DFT results

We ran r2SCAN+rVV10 on the band of the bend of OH bonded to Hf and Si (the lower in wavenumber of 2 such; one mode per cell) at the reacting site before the step Hf-O-H* + GaMe3 → Hf-O-GaMe2* + CH4 (earlier: HfCl4 binds at O-H and loses Cl as HCl, then H2O replaces the grafted group's Cl with OH, releasing HCl (three times)) on α-cristobalite SiO2(101) with a single-silanol density of 4.9 nm⁻² (slab model with a cell area of 1.6 nm²) (remark: less sure, as it couples to atoms that were held) and found that its share of the named motion in the band is 63 %.
We ran r2SCAN+rVV10 on the band of the skeletal bend at C bonded to two C, Mo and N (mixed with the symmetric Mo-N stretch of NH bonded to C and two Mo; the 3rd highest in wavenumber of 3 such; one mode per cell) at the reacting site after the step aniline → NHPh* + H* (aniline dissociates at a bond to H) on Mo(110) with no preadsorbed species (slab model with a cell area of 1.1 nm²) (remark: not checked against measurements; the product may have lower forms) and found that its infrared intensity (per cell, field normal to the surface) is 0.5 km/mol.
When the reaction Ga(OH)3* → Ga vacancy + Ga(OH)3(g) at a top Ga atom (originally bonded to 5 F) on fivefold-coordinated site on GaF3(01-12) (in-plane supercell area: 2.01 nm2) is calculated with rev-vdW-DF2//r2SCAN+rVV10 (remark: not checked against measurements), the desorption energy of the etch product is 4.69 eV.
When a freestanding (100)-oriented HfO2 thin film 6 cation layers thick, cut from the ferroelectric orthorhombic Pca2_1 phase (bulk P along [001], 2 surface oxygen per face per 25 Å² cell replaced, each by 2 fluorine atoms) is calculated with one-shot HSE06 on r2SCAN+rVV10 orbitals and geometries (remark: not checked against measurements; the bare film is only metastable), the energy change from the bare film (per O replaced by 2 F, taking up HF and giving off H2O, negative if favorable) is -2.055 eV and the change in ionisation energy from the bare film (from the bulk band edge, mean of both faces) is 1.42 eV.
We ran optB88-vdW//rev-vdW-DF2 on the reaction TaH2(NH3)Cp2* → TaH(NH3)Cp2* + H* on N-terminated ε-TaN(10-11) (remark: this method puts whole depositions too far uphill; an adsorbate's ring lies on the surface, and has nearly left its metal) and found that its reaction energy (each species adsorbed separately) is -0.44 eV.
We ran r2SCAN on PBEsol geometries on randomly placed Ar atoms on Si sites in TiSi2 [Fddd] (6.2 per 100 lattice sites, or 9% of the Si sites) (remark: many defects may have changed form on relaxing) and found that its density of states at the Fermi level is 0.40 states/(eV atom).
When B_1 on Rh(100) is calculated with r2SCAN+rVV10 (remark: not checked against measurements; the program warned about an electronic state), the adsorption energy from the free atom (negative if bound) is -7.721 eV.
We ran HSE06 on r2SCAN geometries on an O atom (bonded to 1 In, 1 Ga and 2 Zn; 2.84 Å from the defect) at an O vacancy (charge 0; the missing O was bonded to 3 In and 1 Zn; nearest metals In at 1.9 Å, Zn at 2.3 Å, In at 2.4 Å, In at 2.5 Å and Zn at 2.8 Å) in amorphous 2:1:3 indium-gallium-zinc oxide (remark: such values missed their lab check; a learned potential made the glass; it may ionize in a larger cell) and found that its quadrupole coupling C_Q of ¹⁷O is -2.33 MHz.